HISS predicts that the (010) surface of Sr2ZrSnO6 (P21/c) (5.8 Å film) has an ionization potential of 6.67 eV.
PBEsol+D3(BJ) predicts that the HgNaRbF6 (11-20) surface (P312) (8.8 Å film) has an ionization potential of 7.56 eV.